| Crystal | Symmetry | Case | Method | Result |
|---|---|---|---|---|
| LaNaOTe | No. 129 | fixed LaNaOSe cell | hybrid DFT (HSE06) | calculated min. direct gap 3.263 eV |
| La3CoSn | No. 221 | - | DFT (r2SCAN) | unit-cell parameter a 5.284 Å; density 6.691 g/cm³; ⟨dNN⟩ 2.861 Å; shortest La nearest-neighbour distance 2.642 Å; longest La–X distance (X = first-shell neighbor) 2.642 Å |